| crystal | space group | theory | result |
|---|---|---|---|
| monoclinic KMgInCl4 | P2_1/m | r²SCAN+rVV10 | ⟨q_Bader⟩(K) 0.86 e; ⟨q_Bader⟩(Mg) 1.71 e; ⟨q_Bader⟩(In) 0.82 e; ⟨q_Bader⟩(Cl) -0.85 e |
| tetragonal Pd3CuBe2 | P4/mmm | DFT-r2SCAN | ⟨q_Bader⟩(Pd) -1.09 e; ⟨q_Bader⟩(Cu) 0.20 e; ⟨q_Bader⟩(Be) 1.54 e |
| cubic Sc2Rh2O7 | Fd-3m | DFT-r2SCAN | ⟨q_Bader⟩(Sc) 2.15 e; ⟨q_Bader⟩(Rh) 1.68 e; ⟨q_Bader⟩(O) -1.09 e |
| monoclinic BaFeMo2O8 | C2/m | r²SCAN+U | ⟨q_Bader⟩(Ba) 1.68 e; ⟨q_Bader⟩(Fe) 1.61 e; ⟨q_Bader⟩(Mo) 2.74 e; ⟨q_Bader⟩(O) -1.10 e |
| La2Fe3B5 | C2 | DFT-r2SCAN | ⟨q_Bader⟩(La) 1.42 e; ⟨q_Bader⟩(Fe) 0.15 e; ⟨q_Bader⟩(B) -0.66 e |
| Mn6RuRh | P4/mmm | DFT-r2SCAN | ⟨q_Bader⟩(Mn) 0.37 e; ⟨q_Bader⟩(Ru) -1.07 e; ⟨q_Bader⟩(Rh) -1.18 e |
| monoclinic FeCoGeSi | P2_1 | DFT-r2SCAN | ⟨q_Bader⟩(Fe) -0.09 e; ⟨q_Bader⟩(Co) -0.26 e; ⟨q_Bader⟩(Ge) 0.03 e; ⟨q_Bader⟩(Si) 0.31 e |
| Sr2Ge2Sb | P4/mbm | r²SCAN+rVV10 | ⟨q_Bader⟩(Sr) 1.35 e; ⟨q_Bader⟩(Ge) -1.01 e; ⟨q_Bader⟩(Sb) -0.68 e |
| orthorhombic Y3Ni2 | Cmmm | DFT-r2SCAN | ⟨q_Bader⟩(Y) 1.04 e; ⟨q_Bader⟩(Ni) -1.55 e |
| monoclinic SrOsO3 | C2/m | DFT-r2SCAN | ⟨q_Bader⟩(Sr) 1.67 e; ⟨q_Bader⟩(Os) 1.73 e; ⟨q_Bader⟩(O) -1.13 e |
| tetragonal Sc3RhIr2 | P4/mmm | DFT-r2SCAN | ⟨q_Bader⟩(Sc) 1.62 e; ⟨q_Bader⟩(Rh) -1.47 e; ⟨q_Bader⟩(Ir) -1.69 e |
| Co3Pt2 | Fdd2 | DFT-r2SCAN | ⟨q_Bader⟩(Co) 0.44 e; ⟨q_Bader⟩(Pt) -0.66 e |